Calculated properties

rock-salt titanium(III) nitride (space group Fm-3m, cubic)
functional: GFN1-xTB (tight binding)
Hill shear modulus: 101.3 GPa
Young's modulus (Voigt–Reuss–Hill average): 265.6 GPa
second-order elastic constant C11: 369.1 GPa
second-order elastic constant C12: 167.2 GPa
second-order elastic constant C44: 101.5 GPa
experimental value: shear modulus = 210 GPa (polycrystal, 298 K), Young's modulus = 350 GPa, C11 = 625 GPa (cubic), C12 = 165 GPa (cubic), C44 = 163 GPa (cubic)

Sn3Si2Ge5 (space group R3m, rhombohedral)
functional: GFN1-xTB (tight binding)
Hill shear modulus: 24.81 GPa
Young's modulus (Voigt–Reuss–Hill average): 65.77 GPa
second-order elastic constant C11: 94.62 GPa
second-order elastic constant C12: 46.93 GPa
second-order elastic constant C13: 41.15 GPa
second-order elastic constant C33: 119.0 GPa

CoPdGe2Si2 (space group R-3m)
functional: SevenNet-l3i5 (machine-learned potential)
Hill shear modulus: 14.44 GPa
Young's modulus (Voigt–Reuss–Hill average): 41.38 GPa
second-order elastic constant C11: 126.9 GPa
second-order elastic constant C12: 100.1 GPa
second-order elastic constant C13: 90.59 GPa
second-order elastic constant C33: 115.5 GPa

scandium orthoniobate (space group Pmc21, orthorhombic)
functional: MACE-MPA-0 (machine-learned potential)
Hill shear modulus: 70.69 GPa
Young's modulus (Voigt–Reuss–Hill average): 182.7 GPa
polycrystalline Poisson's ratio ν (Hill average): 0.292
aggregate compressional wave velocity VP: 7.024 km s⁻¹
speed of sound (shear waves, polycrystal): 3.807 km s⁻¹
Debye temperature from elastic constants: 561.1 K

BaTaO3 (space group Pm-3m, cubic)
functional: PBEsol
Hill shear modulus: 100.5 GPa
Young's modulus (Voigt–Reuss–Hill average): 257.4 GPa
second-order elastic constant C11: 386.2 GPa
second-order elastic constant C12: 99.89 GPa
second-order elastic constant C44: 79.09 GPa
polycrystalline Poisson's ratio ν (Hill average): 0.280

MgCdZn2O4 (space group P1)
functional: MACE-MPA-0 (machine-learned potential)
Hill shear modulus: 26.66 GPa
Young's modulus (Voigt–Reuss–Hill average): 73.22 GPa
highest Γ-point phonon frequency of the simulation cell: 558.1 1/cm
energy per atom referenced to the Amm2 atomic arrangement: -4.324 meV per atom
polycrystalline Poisson's ratio ν (Hill average): 0.373
aggregate compressional wave velocity VP: 5.183 km s⁻¹

Mg3SeTe2 (space group C222, orthorhombic)
functional: PET-OMat-S (machine-learned potential)
Hill shear modulus: 16.50 GPa
Young's modulus (Voigt–Reuss–Hill average): 43.77 GPa
polycrystalline Poisson's ratio ν (Hill average): 0.326
aggregate compressional wave velocity VP: 3.995 km s⁻¹
speed of sound (shear waves, polycrystal): 2.030 km s⁻¹
Debye temperature from elastic constants: 222.7 K

ZnSiO3 (space group C2/m)
functional: MACE-MPA-0 (machine-learned potential)
Hill shear modulus: 53.56 GPa
Young's modulus (Voigt–Reuss–Hill average): 145.0 GPa
polycrystalline Poisson's ratio ν (Hill average): 0.354
aggregate compressional wave velocity VP: 7.062 km s⁻¹
speed of sound (shear waves, polycrystal): 3.358 km s⁻¹
Debye temperature from elastic constants: 523.9 K

Rb6ScAlO6 (space group Cm, monoclinic)
functional: SevenNet-l3i5 (machine-learned potential)
Hill shear modulus: 10.11 GPa
Young's modulus (Voigt–Reuss–Hill average): 27.42 GPa

Ni2InAs (space group Pmn21, orthorhombic)
functional: PET-OMat-S (machine-learned potential)
Hill shear modulus: 46.04 GPa
Young's modulus (Voigt–Reuss–Hill average): 121.2 GPa
polycrystalline Poisson's ratio ν (Hill average): 0.316
aggregate compressional wave velocity VP: 4.535 km s⁻¹
speed of sound (shear waves, polycrystal): 2.351 km s⁻¹
Debye temperature from elastic constants: 315.5 K

InAl2As2Sb (space group P3m1, trigonal)
functional: PBEsol
Hill shear modulus: 28.32 GPa
Young's modulus (Voigt–Reuss–Hill average): 72.95 GPa
second-order elastic constant C11: 96.87 GPa
second-order elastic constant C12: 37.38 GPa
second-order elastic constant C13: 33.37 GPa
second-order elastic constant C33: 114.9 GPa

AlF3 (space group Pm-3m)
functional: PET-MAD-S 1.6 (machine-learned potential)
Hill shear modulus: 76.85 GPa
Young's modulus (Voigt–Reuss–Hill average): 192.4 GPa
second-order elastic constant C11: 313.9 GPa
second-order elastic constant C12: 36.88 GPa
second-order elastic constant C44: 50.68 GPa
polycrystalline Poisson's ratio ν (Hill average): 0.252